B2Te5 in I4/m, (100) surface, t_film = 7.6 Å by revPBE (remark: doubtful: it includes the strain energy of another functional's geometry) -> surface energy 0.06 J/m²
FeCoNi2 in Pmmm, (110) surface, t_film = 4.0 Å by r²SCAN (remark: doubtful: it includes the strain energy of another functional's geometry) -> surface energy 2.25 J/m²